{"compound": "silicon carbide", "space_group": "F-43m", "system": "Ti substituting for Si at the C core of a 90° Shockley partial, Burgers vector 1/6⟨112⟩, line along ⟨110⟩, glide plane (111), core structure: glide set, with the double-period reconstruction, one defect per 12.3 Å of line", "method": "HSE06 on r2SCAN geometries", "remark": "the same calculation in r2SCAN missed its lab check in Si", "binding energy to the dislocation in charge state 0 (positive = attractive) [eV]": 0.84}